DFT results

amorphous form of InGaZnO₄, O atom (bonded to 1 In, 1 Ga and 2 Zn; 2.87 Å from the defect) at interstitial H (charge +1; as a hydroxyl; nearest metals Zn at 2.5 Å, Zn at 2.5 Å, In at 2.6 Å, Zn at 2.7 Å and Ga at 3.1 Å) by HSE06 on r2SCAN geometries (remark: such values missed their lab check; a learned potential made the glass; includes a lasting rearrangement of the glass; the sign means little, as η is near 1) => quadrupole coupling C_Q of ¹⁷O 2.15 MHz
β-Ga2O3 (C2/m) with Ce on 4.17% of the Ga sites (1.6×10²¹ cm⁻³), periodic array of neutral dopants, site beside 6 O, at the undoped r2SCAN lattice, site symmetry m, no spin-orbit coupling by HSE06 on r2SCAN geometries (remark: not checked against measurements) => dopant scattering potential for electrons (rms matrix element times cell volume, between states 0.67 Å⁻¹ apart and 1.21 eV from the band edge) 50 eV Å³
gas-phase dissociative ionization e⁻ + BCl(OMe) → BCl⁺ + OCH3 + 2 e⁻ by r2SCAN-D4//ωB97X-D3(BJ) (remark: not checked against measurements) => thermochemical threshold energy at 0 K 13.87 eV
low-cristobalite SiO₂ (101) facet terminated by single silanols at 4.9/nm², Si atom (in H3OSi; bonded to 2 H and O, and to O of the surface) of the adsorbed product of the step O-SiH2I* + H2O → O-SiH2(OH)* + HI (earlier: SiH2I2 binds at O-H and loses I as HI), surface concentration Γ = 0.61 nm⁻² by r2SCAN+rVV10 (remark: the product may have lower forms) => shortest bond length Si-H 1.47 Å, longest bond length Si-H 1.48 Å, bond length Si-O 1.64 Å, bond length Si-O (to the surface) 1.62 Å, height above the adsorbate-free surface's top heavy atom 1.5 Å
gas-phase dissociative ionization e⁻ + HfCl2(NMe2)2 → HfCl2(NMe2)⁺ + NMe2 + 2 e⁻ by B2GP-PLYP-D3(BJ)//ωB97X-D3(BJ) (remark: not checked against measurements) => thermochemical threshold energy at 0 K 11.01 eV
an intermediate of the gas-phase ligand exchange ScBr3 + Zn(C2H5)2 → Sc(C2H5)Br2 + Zn(C2H5)Br, singlet, with both the old and the new bonds, off the path by r2SCAN-D4//ωB97X-D3(BJ) (remark: not checked against measurements) => enthalpy at 298 K relative to the separated reactants -130.3 kJ/mol
AlN(101̄0) with NH₂ and H coadsorbed one per site on all first-layer Al and N atoms respectively, band of the antisymmetric N-H stretch of hydrogen-bonded NH2 bonded to Al (one mode per cell) at the reacting site after the step N-H* + Hf(NMe2)4 → N-Hf(NMe2)3* + HNMe2, lateral cell size 0.9 nm² by rev-vdW-DF2 (remark: the product may have lower forms) => mean length of the stretching bonds 1.024 Å
baddeleyite-type HfO₂, As on the Hf site, net charge -1 e by DFT (r2SCAN) (remark: such values missed their lab check, which had only other elements) => initial-state Hf 4f binding-energy shift from the perfect crystal (one atom 3.1 Å from the defect's centre) -0.03 eV, initial-state Hf 4f binding-energy shift from the perfect crystal (one atom 3.4 Å from the defect's centre, the lower in value of 2 sorts there) -0.21 eV, initial-state Hf 4f binding-energy shift from the perfect crystal (one atom 3.4 Å from the defect's centre, the higher in value of 2 sorts there) -0.14 eV, initial-state Hf 4f binding-energy shift from the perfect crystal (mean over 2 atoms 3.6 Å from the defect's centre) -0.32 eV, initial-state Hf 4f binding-energy shift from the perfect crystal (one atom 3.7 Å from the defect's centre) -0.09 eV
dissociative attachment (e + CuO → Cu + O⁻, gas phase) by B2GP-PLYP-D3(BJ)//ωB97X-D3(BJ) (remark: not checked against measurements) => thermochemical threshold energy at 0 K 1.31 eV
gaseous V(NEtMe)3⁺, doublet, rearranged, cation of: tris(ethylmethylamido)vanadium by ωB97X-D3(BJ) => shortest V-N distance 1.789 Å
bare wurtzite ZnO(10-10), ordered monolayer of the thiol C12H26S (R-SH → RS* + H*, R = dodecyl, H* on a surface anion) by BEEF-vdW on rev-vdW-DF2 geometries (remark: this kind of calculation missed its lab check) => packing density with the lowest energy per molecule (out of 2.98, 3.98 and 4.47) 2.98 molecules/nm²
reaction Mo((CH3)3CN)2(N(CH3)2)* → Mo((CH3)3CN)(N(CH3)2)* + (CH3)3CN* on Si-terminated hexagonal MoSi2(10-11) by optB88-vdW//rev-vdW-DF2 (remark: this method puts whole depositions too far uphill) => reaction energy (each species adsorbed separately) -0.41 eV